According to r2SCAN, amorphous Al77Hf17Sr6 oxynitride with 7% N (remark: a learned potential made the glass) has a static dielectric constant of 10.8. According to r2SCAN, a-Ge0.21As0.19Sb0.22Se0.38 (remark: a learned potential made the glass) has a static dielectric constant of 19.5. According to r²SCAN+rVV10, a-La0.76Al0.12Si0.12O1.56 (remark: a learned potential made the glass) has a gravimetric density of 5.687 g cm⁻³, a Young's modulus (Y) of 84.1 GPa, an average coordination number of the cations of 6.15, an average nearest-neighbor bond length of 2.361 angstrom and a per-atom formation energy of -3.60 eV/atom. At the r²SCAN+rVV10 level, amorphous aluminum barium hafnium lanthanum oxynitride (Ba/(Al+Ba+Hf+La) = 0.24, Hf/(Al+Ba+Hf+La) = 0.18, La/(Al+Ba+Hf+La) = 0.08, N/(N+O) = 0.22) (remark: a learned potential made the glass) shows a gravimetric density of 5.258 g cm⁻³, a Young's modulus (Y) of 87.5 GPa, an average coordination number of the cations of 5.25, an average nearest-neighbor bond length of 2.254 angstrom and a per-atom formation energy of -2.89 eV/atom. According to r²SCAN with HSE06's shift, amorphous Si88Li12 oxide (remark: a learned potential made the glass) has a calculated E_g (Tauc) of 7.45 eV and a refractive index (633 nm) of 1.492. At the r²SCAN+rVV10 level, amorphous Zr36Hf26Nb23Al15 oxide (remark: a learned potential made the glass) shows a gravimetric density of 6.092 g cm⁻³, a Young's modulus (Y) of 131 GPa, an average coordination number of the cations of 6.11, an average nearest-neighbor bond length of 2.060 angstrom and a per-atom formation energy of -3.41 eV/atom. At the r²SCAN+rVV10 level, a-Sb0.18Te0.82 (remark: a learned potential made the glass) shows a gravimetric density of 5.837 g cm⁻³, a Young's modulus (Y) of 19.3 GPa, an average coordination number of 2.50, an average nearest-neighbor bond length of 2.886 angstrom and a per-atom formation energy of 0.0735 eV/atom. At the r2SCAN level, amorphous aluminum barium oxynitride (Ba/(Al+Ba) = 0.25, N/(N+O) = 0.16) (remark: a learned potential made the glass) shows a static dielectric constant of 10.5. At the r²SCAN with HSE06's shift level, amorphous Si34Te53Se13 (remark: a learned potential made the glass; this method failed a lab check: Tauc gap, between like materials) shows a calculated E_g (Tauc) of 1.34 eV. At the r2SCAN level, amorphous Ge37As28S30Te5 (remark: a learned potential made the glass) shows a static dielectric constant of 16.6. At the r2SCAN level, a-Ge0.1Sb0.32Se0.58 (remark: a learned potential made the glass) shows a static dielectric constant of 20.4. According to r2SCAN, a-PbNbHfBiOx (Pb:Nb:Hf:Bi = 45:27:20:8) (remark: a learned potential made the glass) has a static dielectric constant of 23.9. According to r2SCAN, a-Y0.78Zr0.22O1.61 (remark: a learned potential made the glass) has a static dielectric constant of 18.9. According to r2SCAN, a-Zn0.62Ga0.28Sn0.1O1.24 (remark: a learned potential made the glass) has a static dielectric constant of 13.2. According to r2SCAN, a-Hf0.54Zr0.27Y0.1Si0.09O1.95 (remark: a learned potential made the glass) has a static dielectric constant of 18.6. According to r2SCAN, a-Hf0.55Mg0.4La0.05O1.575 (remark: a learned potential made the glass) has a static dielectric constant of 16.7.